ordered PbTe0.75S0.25 (space group P4/mmm) / r2SCAN+rVV10 / energy above hull: 47 meV/atom / cohesive energy: 3.36 eV/atom / density: 7.98 g/cm³ / formation energy with spin-orbit coupling: -0.396 eV/atom
ZnCuSc2 (space group Cmcm) / r2SCAN meta-GGA / nearest neighbours (Sc–Cu): 2.72 Å / nearest neighbours (Sc–Zn): 2.79 Å
IrK3Cl7 (space group Cm) / HSE06 hybrid DFT / calculated band gap: 1.29 eV
Sn2Ti6N (space group P-3m1) / r2SCAN meta-GGA (remark: metallic, and in good metals electrons carry most of the heat) / bulk over shear modulus: 3.03 / longitudinal sound speed: 5.54 km/s / transverse sound speed: 2.65 km/s / mean sound speed: 2.98 km/s / Debye temperature: 351 K / minimum lattice thermal conductivity: 0.94 W/(m K)
TiPdSr2O6 (space group I4/m) / r2SCAN with spin–orbit coupling / r2SCAN gap with the coupling: 1.00 eV
C7H8N4S (space group P2_1) / r2SCAN+rVV10 shifted to the HSE06 gap / onset of direct absorption at 1 per μm: 3.77 eV / calculated onset above band gap: 0.32 eV / onset of direct absorption at 10 per μm: 3.87 eV / direct absorption at 589 nm: 0.00 per μm / efficiency of an ideal solar cell 0.5 μm thick by direct absorption: 0.3 %
C14H12CoN4O5 (space group C2/m) / r2SCAN+rVV10 / nearest neighbours (O–H): 0.97 Å / nearest neighbours (C–H): 1.08 Å / nearest neighbours (N–N): 1.15 Å / nearest neighbours (C–O): 1.25 Å / nearest neighbours (C–N): 1.35 Å / nearest neighbours (C–C): 1.37 Å
GdCo2CmO6 (space group Pmc2_1) / r2SCAN+U (remark: One compound that might be among its lowest competing phases, Co3Cm4O10 (structure by analogy, space group P2_1/c, with 68 atoms in its primitive cell), went uncalculated, so the energy above the hull may be too low) / energy above hull: 21 meV/atom
Rb2K3LiI6 (space group C2/m) / r2SCAN+rVV10 / nearest neighbours (Li–I): 3.18 Å / nearest neighbours (K–I): 3.42 Å / nearest neighbours (Rb–I): 3.56 Å
CoFeAlS4 (space group P4122) / r2SCAN meta-GGA / shear modulus: 51.1 GPa / Young's modulus: 131 GPa / Poisson ratio: 0.28 / density: 3.85 g/cm³ / hydrostatic bulk modulus: 99.9 GPa / universal anisotropy index: 0.21
Pu2MnK3Se6 (space group C2/m) / r2SCAN+rVV10 / sizes of spin moments (with spin-orbit coupling, Mn): 4.47 μB / sizes of spin moments (with spin-orbit coupling, Pu): 4.36 μB / net spin moment (with spin-orbit coupling): 13.72 μB per formula unit
C7H4N2O2Se (space group P21) / r2SCAN+rVV10 / bulk over shear modulus: 2.45 / longitudinal sound speed: 3.25 km/s / transverse sound speed: 1.67 km/s / mean sound speed: 1.87 km/s / Debye temperature: 246 K / minimum lattice thermal conductivity: 0.72 W/(m K)
Ca3Mg2In (space group P4/mmm) / r2SCAN meta-GGA / colour CIELAB (L*): 83 / colour CIELAB (a*): -3 / colour CIELAB (b*): 5 / colour CIELAB (C*): 5
WNpTlO6 (space group C2/m) / r2SCAN meta-GGA / electron mass (along a): 0.46 m_e / electron mass (along b): 0.58 m_e / electron mass (normal to the ab plane): 37 m_e
NiFeMnSi (space group F-43m) / r2SCAN meta-GGA / net moment: 1.25 μB per atom
SnZn2AuSr (space group I4mm) / r2SCAN meta-GGA / colour CIELAB (L*): 82 / colour CIELAB (a*): -4 / colour CIELAB (b*): 4 / colour CIELAB (C*): 6